First-principles data

## O$_2$ on the (101) face of Al/Cu-terminated θ-CuAl$_2$
detailed balance with unit sticking on RPBE//rev-vdW-DF2 results
remark: the same calculation in rev-vdW-DF2 missed its lab check on binding energies; some starts fell apart, so it may be short-lived
log10 of the thermal desorption rate constant k$_{des}$ in s⁻¹ at 200 °C: -7.8
log10 of the thermal desorption rate constant k$_{des}$ in s⁻¹ at 300 °C: -3.6
log10 of the thermal desorption rate constant k$_{des}$ in s⁻¹ at 400 °C: -0.6

## Al(CH$_3$)$_3$ adsorbed on RuAl(110) exposing both Al and Ru atoms
detailed balance with unit sticking on rev-vdW-DF2 results
remark: this method missed its lab check on binding energies
log10 of the thermal desorption rate constant k$_{des}$ in s⁻¹ at 200 °C: -0.7
log10 of the thermal desorption rate constant k$_{des}$ in s⁻¹ at 300 °C: 2.6
log10 of the thermal desorption rate constant k$_{des}$ in s⁻¹ at 400 °C: 4.9

## Zn(C$_2$H$_5$)F adsorbed on the Pt (111) facet
detailed balance with unit sticking on optB88-vdW//rev-vdW-DF2 results
remark: the same calculation in rev-vdW-DF2 missed its lab check on binding energies
log10 of the thermal desorption rate constant k$_{des}$ in s⁻¹ at 200 °C: 3.6
log10 of the thermal desorption rate constant k$_{des}$ in s⁻¹ at 300 °C: 5.7
log10 of the thermal desorption rate constant k$_{des}$ in s⁻¹ at 400 °C: 7.2

## Al(CH3)BrCl adsorbed on Al-terminated D023-ZrAl3(110)
detailed balance with unit sticking on r2SCAN+rVV10//rev-vdW-DF2 results
remark: the same calculation in rev-vdW-DF2 missed its lab check on binding energies
log10 of the thermal desorption rate constant k$_{des}$ in s⁻¹ at 200 °C: -4.3
log10 of the thermal desorption rate constant k$_{des}$ in s⁻¹ at 300 °C: -0.6
log10 of the thermal desorption rate constant k$_{des}$ in s⁻¹ at 400 °C: 2.0